Task: estimate the r2SCAN+rVV10+SOC result for the Ru2PtGa3(101) surface (P4/mmm, No. 123) (d_slab = 8.6 Å).
Answer: vacuum work function 4.16 eV

Q: What does HSE06 give for the (101) surface of Ta4NbW5 (P4/mmm) (9.4 Å film)?
A: The vacuum work function is 3.94 eV.

Task: estimate the HISS result for the La2PdAl6(10-10) surface (P-3m1, No. 164) (d_slab = 21.0 Å).
Answer: vacuum work function 3.06 eV

Q: What does r²SCAN give for the La4CuZn(110) surface (P4/mmm, No. 123) (d_slab = 5.2 Å)?
A: The vacuum work function is 2.87 eV.